Simulation summary

Q: What does ωB97M-V//ωB97X-D3(BJ) give for the gas-phase dissociative ionization e⁻ + PH(NMe2) → P(NMe2) + H⁺ + 2 e⁻ (remark: not checked against measurements)?
A: The 0 K thermochemical threshold energy is 16.55 eV.

Q: What does r2SCAN+rVV10 give for La-doped wurtzite GaN with La on 33.3% of cation sites (fully relaxed, single Ga$_{32}$La$_{16}$N$_{48}$ SQS)?
A: The effective coordination number of gallium is 3.9, the mean bond length at Ga sites is 1.981 angstrom, the effective coordination number of lanthanum is 4.0, the mean bond length at La sites is 2.376 angstrom, the effective coordination number of nitrogen is 3.2 and the mean bond length at N sites is 2.019 angstrom.

Q: What does RPBE + defect scattering theory give for a zinc substitutional on cobalt in cubic CoSi (P2$_1$3) (remark: not checked against measurements; only the initial slope, as a whole at.% may add far less; may not be converged with the cell's size)?
A: The specific residual resistivity (dilute limit) is 602 μΩ cm per at.%.

Q: What does rev-vdW-DF2//r2SCAN+rVV10 give for the reaction H* + H* → H2(g) (recombinative desorption) at neighbouring atoms of two dimers in one row (Ge-H and Ge-H) on otherwise clean germanium(001)-2×1, strained by −1.5% in-plane (2.48 nm² surface cell) (remark: not checked against measurements)?
A: The reaction energy with products at infinite separation is 0.60 eV, the ΔE(ads. products), pre-desorption reaction energy is 0.54 eV and the energy of desorption of the gaseous product is 0.06 eV.

Task: estimate the ωB97M-V//r2SCAN+rVV10 with a CCSD(T) cluster correction result for the reaction O-H* + SiH2I2 → O-SiH2I* + HI (first ligand exchange) on α-cristobalite SiO$_2$(101) with 4.9 Q3 silanols (single Si-OH) per nm² (1.63 nm² surface cell) (remark: not checked against measurements).
Answer: E$_{ads}$ before reaction (negative = bound) -0.54 eV, overall reaction energy, from separated reactants to separated products -0.47 eV, reaction energy excluding product desorption (separated reactants to adsorbed products) -0.74 eV and energy of desorption of the gaseous product 0.27 eV

Q: What does ωB97M-V/SMD//B3LYP-D4 with no outer waters give for the [Al(C$_6$H$_5$O)(H$_2$O)$_5$]²⁺ complex in water (octahedral, singlet, ligand bound by 1 phenolic O; ligand, in any protonation state: phenolate)?
A: The net atomic charge of aluminum from intrinsic atomic orbitals is 1.53 e, the intrinsic atomic orbital charge on the phenolate ligand is -0.63 e, the average intrinsic atomic orbital (IAO) charge per coordinated water molecule is 0.22 e and the net atomic charge of the most positive H from IAO population analysis is 0.456 e.

Q: What does DD-PBE0 give for (N$_2$)_i in a-InZnO (In:Zn = 5:1) (relative to N$_2$ gas with E$_F$ at the conduction band minimum, for a void-adjacent site whose q = 0 configuration is N$_2$ bound end-on to In at 2.53 Å, distal N not metal-bound) (remark: a learned potential made the glass; not checked against measurements; without dispersion; one site in one model)?
A: The defect formation energy E^f[X^q] for q = 0 is 1.23 eV.

Task: estimate the scalar-relativistic r2SCAN result for the W–Au pair (neutral atoms, isolated) (lowest of the calculated electronic states).
Answer: energy of the second-lowest electron configuration found relative to the lowest at r = 0.45 Å 0.13 eV, energy of the second-lowest electron configuration found relative to the lowest at r = 0.6 Å 0.71 eV, energy of the second-lowest electron configuration found relative to the lowest at r = 0.7 Å 0.06 eV, energy of the second-lowest electron configuration found relative to the lowest at r = 0.8 Å 0.54 eV, energy of the second-lowest electron configuration found relative to the lowest at r = 0.9 Å 0.80 eV and energy of the second-lowest electron configuration found relative to the lowest at r = 1 Å 0.78 eV

Task: estimate the r2SCAN+rVV10 result for a 5-atom Ni cluster on monolayer WS2 (unreacted with the surface) (remark: this method missed its lab check).
Answer: energy of the heaped or upright form less the flat-lying form 0.37 eV

Q: What does r2SCAN meta-GGA give for a vacancy of Zr next to interstitial H in HfZrO4 (Pc) (polar orthorhombic phase, Hf and Zr in alternate (001) planes, charge -1, C1 symmetry, atom: the defect's H, with 1 O as neighbours)?
A: The d(H···O) to the closest acceptor that O–H points towards is 2.08 angstrom, the R(O···O) to the nearest acceptor faced by the O–H group is 2.87 angstrom and the O-H···O angle to the nearest acceptor that the O-H bond points toward is 137 deg.

Task: estimate the scalar-relativistic ωB97M-V result for the As–Sb pair (neutral atoms, isolated) (lowest state found, E(AB) − E(A) − E(B)) (remark: not checked against measurements).
Answer: two-body interaction energy at 2.2 Å separation -2.898 eV

Q: What does B3LYP-D4/C-PCM with no outer waters give for aqueous [Ag(C2H3N3)(H2O)2]⁺ (distorted T-shaped, singlet, ligand bound by 1 ring N, protonated at ring N; ligand, in any protonation state: 1,2,4-triazole)?
A: The distance from the Ag center to the ligand's coordinated ring nitrogen is 2.142 angstrom, the distance from Ag to the nearest coordinated water oxygen is 2.250 angstrom and the longest Ag–OH2 bond length is 2.557 angstrom.

Q: What does r2SCAN+rVV10 give for polar orthorhombic (Pca21) ZrO2 with Ti on 9.38% of the cation sites (stress-free, one quasi-random Zr29Ti3O64 cell) (remark: not checked against measurements)?
A: The bulk modulus (Voigt–Reuss–Hill average) is 162 GPa and the shear modulus (Voigt–Reuss–Hill average) is 98 GPa.

Task: estimate the HISS result for a V_O–NH complex near the a-SiO$_2$/a-InGaZnO$_4$ interface (model 2) (0.5 Å deep in a-InGaZnO$_4$, measured from interface 2) (remark: one site in one model; the passivant doesn't stay bonded at the defect; the same calculation in HSE06 missed its lab check).
Answer: +2/0 trap level above the valence band edge of amorphous InGaZnO$_4$ 1.63 eV

Task: estimate the ωB97M-V//ωB97X-D3(BJ) result for gaseous B(GeH3)Cl2 (name: dichloro(germyl)borane).
Answer: chlorine 3p content of the orbital vacated by vertical electron removal 44 %, germanium 4p content of the orbital vacated by vertical electron removal 28 %, hydrogen 1s content of the orbital vacated by vertical electron removal 9 %, boron 2p content of the orbital vacated by vertical electron removal 9 %, boron 2s content of the orbital vacated by vertical electron removal 5 % and proportion of the orbital losing an electron on vertical ionization that is not described by the free atoms' occupied shells 5 %

Task: estimate the r2SCAN+rVV10 on rev-vdW-DF2 geometries result for an ordered monolayer of the thiol C11H25NS (R-SH → RS* + ½ H2, R = 11-aminoundecyl) on bare Cu(111) (4.55 molecules per nm², 1 per cell) (remark: not checked against measurements).
Answer: bare-substrate work function 4.94 eV

Q: What does RPBE//rev-vdW-DF2 give for PF$_3$* dissociation to PF$_2$* + F* on the NiAl(110) surface exposing both Al and Ni (remark: not checked against measurements)?
A: The energy of reaction with all species adsorbed separately is -0.08 eV.

Q: What does ωB97M-V//r2SCAN+rVV10 give for SiF$_4$ adsorbed on hydroxylated m-HfO$_2$($\bar{1}$11), 2.3 terminal + 2.3 bridging OH nm⁻² (molecular adsorption, coverage 0.76 nm⁻²) (remark: not checked against measurements)?
A: The E$_{ad}$ (negative values indicate attraction to the surface) is -2.27 eV.

Q: What does B2GP-PLYP-D3(BJ)//ωB97X-D3(BJ) give for the gas-phase dissociative electron attachment e⁻ + SiMe2(OMe)2 → SiMe(OMe)2⁻ + CH3 (remark: not checked against measurements)?
A: The 0 K thermochemical threshold energy is 2.95 eV.

Q: What does HISS give for a Ga dangling bond (backed by three N) with added OH near the interface of Al2SiO5 on GaN(0001) (Ga-face GaN(0001)/Al$_2$SiO$_5$, interface no. 1, 0.8 Å on the GaN side) (remark: one site in one model; the site was built around H, so may be tight; a lower structure may be missing; the passivant also bonds to other atoms; not checked against measurements)?
A: The passivation reaction energy (negative if exothermic) exchanging atoms with O2 molecules and H2 molecules (Fermi level at mid-gap of GaN) is -2.70 eV and the passivation reaction energy (negative if exothermic) from H2O, releasing 1/2 H2 (Fermi level at mid-gap of GaN) is 0.06 eV.

Task: estimate the DFT (PBEsol) result for randomly distributed Si vacancies in tetragonal WSi$_2$ (I4/mmm) (3.2 defects per 100 lattice sites, i.e. 5% of the Si sublattice).
Answer: electronic density of states at the Fermi energy, N(E$_F$) 0.37 states/(eV atom)

Q: What does CCSD(T) with measured sublimation enthalpies give for the reaction 1/2 Al(CH3)3(g) + 1/2 [RhCl3]2(g) → Rh(s) + 1/2 AlCl3(g) + 3/2 CH3Cl(g)?
A: The heat of reaction at 298 K (ΔH) is -3.61 eV.

Task: estimate the r2SCAN meta-GGA result for a free-standing 1.9 nm thick (110) film of RuAl (Pm-3m) (9 atomic layers, with 7.9 F atoms/nm² adsorbed in an ordered layer on the top face).
Answer: DOS(E$_F$) normalised by the number of atoms in the conductor 0.825 states/(eV atom)

Q: What does r2SCAN+rVV10 give for the reaction BuCHCH2 → C6H11* + H* (by C-H scission; BuCHCH2 = 1-hexene) on bare Mo(110) surface (1.12 nm² supercell) (remark: this method missed its lab check on barriers)?
A: The barrier height measured from the adsorbed state is 0.44 eV and the ΔE‡ relative to the separated reactants is -1.86 eV.